Computed values

Calculations on the gas-phase dissociative electron attachment e⁻ + NbCl5(thf) → NbCl4(thf)⁻ + Cl (thf: tetrahydrofuran) with ωB97M-V//ωB97X-D3(BJ) (remark: not checked against measurements; far from the other functionals) yield a thermodynamic threshold energy at 0 K of 0.47 eV.